Simulation summary

| Compound | Symmetry | Case | Theory | Remark | Result |
|---|---|---|---|---|---|
| Ga4AlP5 | Imm2 | (100) surface, 5.8 Å film | DFT-PBEsol | doubtful: it includes the strain energy of another functional's geometry | specific surface energy 0.96 J/m² |
| Zn3SSe2 | P63mc, No. 186 | neutral S on the Se site (site 1 of 2), 36-atom cell, chemical potentials of the pure elements | PET-OMat-S (machine-learned potential) | - | defect formation enthalpy ΔHf -0.21 eV |
| Sn4Au4ScLu3 | P-43m, No. 215 | - | PET-OMAD-S (machine-learned potential) | - | polycrystalline shear wave velocity 1.920 km/s; Debye temperature from elastic constants 223.8 K |
| ordered In0.5Ga0.5N | Cm, No. 8 | (010) facet, 10.1 Å thick layer | HSE06@PBE | - | valence band maximum below the vacuum level 6.23 eV |